Simulation summary

formula	space group	functional	remark	result
Pb2CO2	I-4m2, No. 119	MACE-MPA-0+D3(BJ) (machine-learned potential)	-	E_form 0.1 eV atom⁻¹
ordered Ga0.6Al0.4P	R3m, No. 160	PBE	-	volume per atom 21 A^3/atom
ZrMnKF7	Cmcm, No. 63	r²SCAN	-	net spin moment 0.5 μB/atom
H4AsF	P63mc, No. 186	PBEsol	doubtful	volume per atom 25 A^3/atom